Relaxed structures from a DFT study of gaseous TiH(vinyl)3; name: hydridotrivinyltitanium

They can include metastable forms and fragments. An ion may have rearranged or come apart. Learned potentials proposed many of the starting structures.

The neutral form of TiH(vinyl)3 (6 C, 10 H and 1 Ti atoms, singlet), relaxed in ωB97X-D3(BJ):
17
pbc="F F F"
Ti 0.102 -0.059 0.122
H 1.147 -0.671 1.386
C 1.826 1.458 -0.398
C 0.681 1.445 -1.081
H 2.704 2.102 -0.531
H 1.984 0.729 0.451
H 0.437 2.107 -1.914
C 0.136 -2.229 -0.788
C -0.549 -1.243 -1.367
H 0.717 -2.03 0.16
H 0.238 -3.276 -1.099
H -1.139 -1.337 -2.281
C -1.442 0.464 1.821
C -1.703 0.723 0.54
H -0.46 -0.016 2.11
H -2.062 0.652 2.705
H -2.618 1.184 0.164

The cation of TiH(vinyl)3 (6 C, 10 H and 1 Ti atoms, charge +1, doublet), relaxed in ωB97X-D3(BJ):
17
pbc="F F F"
Ti -0.012 0.385 0.146
H 1.2 -1.049 -1.932
C -0.703 -0.039 2.308
C -1.465 -0.39 1.268
H 0.347 0.354 2.169
H -0.93 -0.083 3.379
H -2.483 -0.776 1.369
C 2.005 -0.848 0.046
C 1.184 -1.395 -0.892
H 2.104 -1.296 1.043
H 2.714 -0.051 -0.216
H 0.575 -2.28 -0.67
C -1.133 1.139 -1.687
C -0.278 1.949 -1.054
H -1.356 0.097 -1.304
H -1.728 1.32 -2.591
H -0.041 2.964 -1.384

The anion of TiH(vinyl)3 (6 C, 10 H and 1 Ti atoms, charge -1, doublet), relaxed in ωB97X-D3(BJ):
17
pbc="F F F"
Ti 0.395 -0.21 0.604
H 1.675 -0.801 1.737
C 2.641 1.607 -0.561
C 1.348 1.233 -0.661
H 3.307 1.169 0.197
H 3.114 2.361 -1.215
H 0.783 1.747 -1.465
C -0.273 -1.848 -1.894
C -0.548 -1.744 -0.578
H 0.378 -1.12 -2.403
H -0.663 -2.652 -2.544
H -1.219 -2.532 -0.185
C -2.525 0.318 1.643
C -1.221 0.66 1.701
H -2.879 -0.486 0.981
H -3.315 0.811 2.238
H -0.998 1.487 2.406

The neutral form of TiH(vinyl)2 (4 C, 7 H and 1 Ti atoms, doublet), relaxed in ωB97X-D3(BJ):
12
pbc="F F F"
Ti 0.144 -0.085 -0.281
H 0.923 -0.541 -1.794
C -1.771 0.833 -1.255
C -1.875 0.11 -0.14
H -0.802 0.925 -1.806
H -2.55 1.368 -1.793
H -2.823 0.015 0.377
C 1.842 -0.875 1.115
C 1.227 0.272 1.403
H 2.603 -1.4 1.687
H 1.646 -1.422 0.159
H 1.436 0.801 2.326

The cation of TiH(vinyl)2 (4 C, 7 H and 1 Ti atoms, charge +1, singlet), relaxed in ωB97X-D3(BJ):
12
pbc="F F F"
Ti 0.334 -0.201 -0.627
H 0.246 -1.841 -0.399
C -1.777 0.363 -1.238
C -1.521 -0.253 -0.087
H -2.732 0.694 -1.633
H -0.974 0.622 -1.973
H -2.241 -0.539 0.666
C 2.005 -0.074 0.908
C 0.944 0.725 0.971
H 2.878 -0.096 1.554
H 2.071 -0.907 0.163
H 0.768 1.508 1.695

The anion of TiH(vinyl)2 (4 C, 7 H and 1 Ti atoms, charge -1, triplet), relaxed in ωB97X-D3(BJ):
12
pbc="F F F"
Ti 0.181 -0.115 -0.06
H 1.049 -0.923 -1.52
C -1.981 0.698 -1.962
C -1.698 0.82 -0.654
H -1.305 0.168 -2.639
H -2.88 1.104 -2.442
H -2.455 1.372 -0.082
C 2.076 -0.832 1.596
C 0.984 -0.134 1.945
H 2.884 -1.146 2.266
H 2.239 -1.15 0.551
H 0.907 0.139 3.001
